First-principles data

Q: What does DFT (r2SCAN) give for BiDy3O3(010) [C2/m] (atoms: as cut) (remark: 4f levels left out)?
A: The semilocal ionisation energy is 3.25 eV and the semilocal electron affinity is 2.80 eV.

Q: What does DFT (r2SCAN) give for Al7GaO12 [R-3]?
A: The formation energy is -3.15 eV/atom.

Q: What does r²SCANh give for Sn5HfSr4O16 [Cm]?
A: The magnetic moment is 0.00 μB/atom.

Q: What does HSE06 (on a learned potential's structures, which DFT didn't relax again where its forces were small, with any size correction from that potential's own relaxations, and in HSE06's lattice) give for Ti3Sr4O10 [I4/mmm]?
A: The migration barrier for interstitial H in all three directions, by HSE06 is 0.884 eV.

Task: estimate the the study of a defect (r²SCAN, against HSE06's band edges, with one trapped carrier's self-interaction removed) result for Sn on Ta's site in Li4TaNb3O12 [R3].
Answer: defect's formation energy in mid-gap, under the growth that favours it 0.64 eV

Q: What does DFT (r2SCAN) give for Zr6ZnN [P-1]?
A: The energy of the cheapest swap of two unlike atoms is 0.68 eV.

Q: What does DFT (r2SCAN) give for TaPd6Ag [P4/mmm]?
A: The volume is 15.4 Å³/atom.

Task: estimate the r²SCANh result for Sn7CdBa8O16 [Cm].
Answer: formation energy -2.15 eV/atom